UCu2Si2 (I4/mmm), Sr substituting for U, substituted fraction x = 1/5 by rVV10 => density of states within about 0.4 eV of the Fermi energy 0.869 states/eV per atom, spin polarization ratio near the Fermi energy 64.68 %, total spin moment per cell 9.299 μB, maximum atom-resolved spin moment 2.083 μB
RuPd7 (Fm-3m) by HLE17 => density of states within about 0.4 eV of the Fermi energy 1.618 states/eV per atom
IrCo2Al3 (P4/mmm), Mn substituting for Ir, substituted fraction x = 1/4 by LDA => density of states within about 0.4 eV of the Fermi energy 0.492 states/eV per atom, spin polarization ratio near the Fermi energy -20.20 %, total spin moment per cell 1.065 μB, maximum atom-resolved spin moment 1.352 μB
CaPdAuAl2 (Fmm2) by HSE12s+SOC => density of states within about 0.4 eV of the Fermi energy 0.414 states/eV per atom
6R-TaS2, Ge substituting for S (site 3 of 4), substituted fraction x = 1/16 by r2SCAN+D3(BJ)+SOC => density of states within about 0.4 eV of the Fermi energy 0.472 states/eV per atom
Au3Cu (Pm-3m) by optPBE-vdW => density of states within about 0.4 eV of the Fermi energy 0.291 states/eV per atom
Cu2Al3 (P-3m1), As substituting for Cu, substituted fraction x = 1/12 by WC => density of states within about 0.4 eV of the Fermi energy 0.279 states/eV per atom
YCuAs2 (C2/m), Al substituting for As (4-fold site), substituted fraction x = 1/16 by r2SCAN+rVV10 (remark: doubtful: the cells may differ in a second way, such as a distortion that only some of them made, so their differences needn't come from the stated change) => density of states within about 0.4 eV of the Fermi energy 0.261 states/eV per atom